Simulation summary

PBE0-D3(BJ)/SMD//B3LYP-D4 with no outer waters and a literature proton hydration energy gives the acid dissociation [Co(CH2N5)(H2O)5]²⁺ ⇌ [Co(CH2N5)(OH)(H2O)4]⁺ + H⁺ in water (ligand, in any protonation state: 5-aminotetrazolate) (remark: the same calculation in ωB97M-V/SMD missed its lab check; the method's mean absolute error on like measurements is 4.1 log units; a ligand is largely a radical, so the oxidation state is only formal; a structure keeps a stray imaginary mode) a pK_a at 25 °C of 11.1.
ωB97M-V/C-PCM//B3LYP-D4 predicts that Si(SiH3)3-Cl + HF2⁻ (Si-Cl cleavage in water, cluster model of halogen-etched Si) (3 further explicit waters, etchant at 1 mol/L, associative path) (remark: this method missed its lab check; the change with temperature is unreliable) has a base-10 logarithm of the per-bond Eyring rate in s⁻¹ at 80 °C and an etchant concentration of 1 mol L⁻¹ of 7.9.
r²SCAN predicts that a freestanding 3.9 nm (100) film of PtAl in P213 (32 atomic layers, both faces Al/Pt-terminated and cut 0.92 Å above the next Al/Pt layer, 300 K, current along the more conductive in-plane <100> axis, by projection on atomic spheres) has a ballistic conductance projected onto layer 25 from the top (Al + Pt), normalized to the total of 2.6 %, a ballistic conductance projected onto layer 26 from the top (Al + Pt), normalized to the total of 2.9 %, a ballistic conductance projected onto layer 27 from the top (Al + Pt), normalized to the total of 3.1 %, a ballistic conductance projected onto layer 28 from the top (Al + Pt), normalized to the total of 3.7 %, a ballistic conductance projected onto layer 29 from the top (Al + Pt), normalized to the total of 4.6 % and a ballistic conductance projected onto layer 30 from the top (Al + Pt), normalized to the total of 4.4 %.
r2SCAN+rVV10 gives the reaction Si-O + NH3 → Si-NH2 + H-O of one molecule with one Si-O bond in a-SiO_x with x = 1.5 (simulation cell: Si44O66) (at one 1.63 Å bond picked as typical, with the attacked Si bonded to 4 O, and the leaving O to 2 Si at an angle of 156° to the bond) (remark: barely checked against measurements; the glass is a bond-switching model; probably about 0.2 eV too low, to judge by coupled cluster on molecules) a transition-state energy relative to the gas-phase molecule and pristine glass of 1.67 eV and an E_act with respect to the molecule's most favorable state next to the bond of 2.07 eV.
r2SCAN+rVV10 gives initially bare GaN(10-10), after replacing 2.0 N per nm² by 3 F each (0.99 nm² cell) a number of broken back bonds per cell of 0.
ωB97X-D3(BJ) gives the gas-phase silylation reaction HfF4 + Si2Cl6 → Hf(SiCl3)F3 + SiCl3F (remark: an atom bridges the metal and another atom in the product) a molar reaction entropy ΔrS at T = 298 K and p = 1 bar of 25.2 J/(mol K) and a ZPE correction to ΔH_rxn of 0.9 kJ/mol.
r²SCAN predicts that a Zn atom (bonded to 4 O at 1.98 to 2.01 Å) in a-In–Ga–Zn–O with cation ratio In:Ga:Zn = 1:2:1 (defect-free, quenched sample 6) (remark: such values missed their lab check; a learned potential made the glass) has a C_Q (e²qQ/h) of ⁶⁷Zn of 26.0 MHz and a ηQ of 0.24.
r²SCAN predicts that an Al_In-Mo_In pair in bixbyite In2O3 in Ia-3 (in its lowest form at each charge) (remark: its two charges lie on unlike sites or axes; not checked against measurements) has an E(3+/2+) - E_VBM of 1.11 eV, a pressure dependence of the (+3/+2) level above EV, d(ET − EV)/dP of -14 meV/GPa and a pressure coefficient of the energy separation from the (+3/+2) level up to the CBM of 48 meV/GPa.
r2SCAN ΔSCF on r2SCAN+rVV10 geometries predicts that a Ga atom (in CH4GaO; bonded to O and C, and to 2 O of the surface) of the adsorbed product of the step O-GaMe2* + H2O → O-GaMe(OH)* + CH4 (earlier: GaMe3 binds at O-H and loses Me as CH4) on hydroxylated β-Ga2O3(010) at a terminal OH coverage of 5.8 nm⁻² and a bridging OH coverage of 5.8 nm⁻² (coverage 0.73 per nm²) (remark: not checked against measurements; the product may have lower forms) has a Ga 2p3/2 binding energy shift relative to Ga bonded to 3 C in gas-phase trimethylgallium of -0.18 eV, an initial-state part of the Ga 2p3/2 shift relative to Ga bonded to 3 C in gaseous GaMe3 of 0.55 eV and a screening contribution to the Ga 2p3/2 binding-energy shift relative to gas-phase TMGa (Ga bonded to 3 C) of -0.73 eV.
binary-encounter-Bethe (BEB) theory on G0W0 levels//ωB97X-D3(BJ) predicts that gaseous RuOBr (name: bromooxoruthenium) (remark: not checked against measurements; a ground state's spin is unsure) has an electron-impact ionization rate constant (Maxwellian EEDF, Te = 2 eV) of 4e-16 m³/s, an electron-impact ionization rate constant (Maxwellian EEDF, Te = 3 eV) of 3.1e-15 m³/s, an electron-impact ionization rate constant (Maxwellian EEDF, Te = 5 eV) of 1.8e-14 m³/s and an electron-impact ionization rate constant (Maxwellian EEDF, Te = 10 eV) of 8.7e-14 m³/s.
r²SCAN gives a Zn atom (bonded to 4 O; 2.95 Å from the defect) at an O vacancy (charge +2; the missing O was bonded to 1 Ga and 2 Zn; nearest metals Zn at 2.1 Å, Zn at 2.1 Å, Ga at 2.5 Å, Zn at 2.9 Å and Zn at 3.3 Å) in non-crystalline Ga-Zn oxide of metal composition Ga:Zn = 1:2 (remark: such values missed their lab check; a learned potential made the glass; includes a lasting rearrangement of the glass) a C_Q (e²qQ/h) of ⁶⁷Zn of 20.6 MHz and a ηQ of 0.51.
HSE06 (partly with r2SCAN force constants) + T-matrix and Boltzmann transport predicts that Fe on Al's site in alpha-Al2O3 in R-3c (charge +1, 2 unpaired electrons, no free-carrier scattering, 1e20 defects/cm³, averaged over directions) (remark: the same calculation in r2SCAN missed its lab check on dopants that give free carriers; the defect's scattering is probably a little low; leaves out scattering by the defect's spin or reorientation; the change in the bonds probably reaches beyond the atoms calculated) has a LTC at 300 K with the defect modelled solely by changes in interatomic force constants of 34.4 W/(m K).
r2SCAN on r2SCAN+rVV10 geometries gives a Ni atom (in C3NiO3; bonded to 3 C, and to N of the surface) of the adsorbed product of the step Ni(CO)4 → Ni(CO)3* + CO on (0001) surface of β-Si3N4 with NH2 and NH coverages of 6.0 and 6.0 nm⁻² (coverage 0.67 per nm²) (remark: the product may have lower forms) an atoms-in-molecules (AIM) charge on Ni in the ground state of 0.55 e, a final-state partial charge on Ni from Bader analysis, including the charge of the core hole of 0.64 e and a gain in QTAIM electron population of the adsorbate due to the core hole (exaggerates the charge transfer) of 0.13.
transition-state theory with Eckart tunneling on PW6B95-D3(BJ)//ωB97X-D3(BJ) gives the vapor-phase conversion of Nb(CH3)3Cl2 to Nb(N(CH3)2)(CH3)2Cl2 by ligand exchange with SiH3N(CH3)2 (byproduct SiH3CH3) (remark: not checked against measurements) a log10(k∞/cm³ molecule⁻¹ s⁻¹) at 100 °C of -27.9, a log10(k∞/cm³ molecule⁻¹ s⁻¹) at 200 °C of -25.6, a log10(k∞/cm³ molecule⁻¹ s⁻¹) at 300 °C of -24.1 and a log10(k∞/cm³ molecule⁻¹ s⁻¹) at 400 °C of -23.0.
r2SCAN+rVV10 predicts that the reaction O-TiCl3* + O → O-TiOCl2* + Cl (ligand's substitution by a radical; following O-H* + TiCl4 → O-TiCl3* + HCl; the grafted Ti is bonded to one O and one OH of the surface) on hydroxylated anatase TiO2(001), with 4.7 terminal OH per nm² (1.28 nm² cell) has a zero-point energy correction to the reaction energy from the separated reactants to the separated products of 0.03 eV.
ωB97M-V/C-PCM//B3LYP-D4 gives the aqueous cleavage of the Ge-Ge bond of GeH2(OH)-GeH3 (a cluster model of germanium) by HF with H3O⁺ (3 further explicit waters, etchant at 1 mol/L, its parts already together, direct path with no adduct) (remark: this method missed its lab check; ωB97M-V's barriers for Ge and SiGe are far above those from measured etch rates) an activation free energy at 25 °C (largest rise from the reactants or any earlier minimum) of 177.8 kJ/mol and a log₁₀(k_TST/s⁻¹) per bond (25 °C, [preassociated etchant] = 1 M) of -18.4.
optB86b-vdW on r2SCAN geometries predicts that Zn dissolved in Ni2Si in Pnma (rich limits set by the pure elements or spontaneous vacancies, ignoring other compounds) (remark: not checked against measurements) has an equilibrium interstitial diffusion activation energy Q in the Ni-rich limit, measured from its lowest-energy site of 5.24 eV and an equilibrium interstitial diffusion activation energy Q in the Si-rich limit, measured from its lowest-energy site of 3.93 eV.
PBEsol on r2SCAN+rVV10 geometries gives the Rh(110)/P21/c-Hf0.5Zr0.5O2(001)/Rh(110) heterostructure in short circuit (8 cation planes thick, ordered alloy, clamped to the polar phase's lattice, twofold axis a along the polar phase's long axis, fcc Rh strained to fit the film, abrupt single-domain model) (remark: the same calculation in HSE06 missed its lab check) a conduction band offset from the electrode Fermi level, mean of both interfaces of 1.23 eV and a (Φp,top + Φp,bottom)/2 of 2.55 eV.
HSE06 ΔSCF on r2SCAN geometries gives an O atom (neighbours Ga at 1.81 Å (which has 4 O), Zn at 1.93 Å (4 O), Zn at 1.95 Å (4 O); 2.73 Å from the defect) at an O vacancy with one H 3.6 Å away (charge -1; as H on metal; the missing O was bonded to 1 Ga and 3 Zn; the metals nearest to the vacant site are Zn at 1.2 Å, Ga at 1.6 Å, Zn at 2.4 Å, Ga at 3.0 Å and Ga at 3.5 Å) in a-In–Ga–Zn–O with cation ratio In:Ga:Zn = 1:3:2 (remark: not checked against measurements; a learned potential made the glass; metals trap two of the electrons, and in HSE06 such forms are almost never as stable as charge +1; without the cell's charged background, about 0.2 eV higher per unit of positive charge) a XPS chemical shift ΔEb of the O 1s level relative to its mean in the defect-free film of -0.76 eV.
HSE06 on r2SCAN geometries gives brittle cleavage parallel to the (110) crystallographic plane of AlP in F-43m (cut between atomic planes 1.94 Å apart, with Al and P outermost on both sides) (remark: not checked against measurements) a relaxed cleavage energy (sum over both faces, 1×1 cell) of 1.991 J m⁻².
PBEsol ΔSCF on r2SCAN+rVV10 geometries predicts that a Si atom (bonded to 3 O and C) of intact adsorbed SiMe(OMe)3 on bare Cu(111) (coverage 1.14 per nm²) (remark: not checked against measurements; the hole is probably overscreened in this small cell) has a core-level Si 2p3/2 binding-energy shift (relative to Si bonded to 3 O and C in gaseous SiMe(OMe)3, after adding the adsorbate-free surface's work function) of 0.18 eV.
rev-vdW-DF2//r2SCAN+rVV10 gives the reaction AlCl3 → AlCl2* + Cl* (dissociative adsorption) on pristine Al(111) surface (1.10 nm² cell) (remark: not checked against measurements) an E_ads before reaction (negative = bound) of -1.24 eV, an energy of reaction, from isolated reactants to product of -0.90 eV and a product energy referenced to the separated reactants, at the energetically preferred site found of -0.96 eV.
r²SCAN gives a pair of boron and hydrogen interstitials in Mo in Im-3m (108-site supercell, 3.88 Å apart, sharing no host neighbours, B beside 6 Mo, H beside 4 Mo) a change in relaxation volume upon pair formation of -0.1 Å3, a greatest distance moved by a host atom of 0.41 Å, a B Bader charge of -1.00 e, a minimum B-Mo distance of 1.99 Å, a H Bader charge of -0.52 e and a minimum H-Mo distance of 1.84 Å.
HSE predicts that a single F-for-O substitution in an amorphous oxide with cation composition In:Ga:Zn = 5:1:3 (at an O site originally bonded to Ga at 1.92 Å, Zn at 2.14 Å, In at 2.26 Å, In at 2.28 Å, Fermi level at the conduction band minimum, against ½F2 and ½O2) (remark: a learned potential made the glass; not checked against measurements; one site in one model) has a ΔEf (charge +1) of -1.05 eV.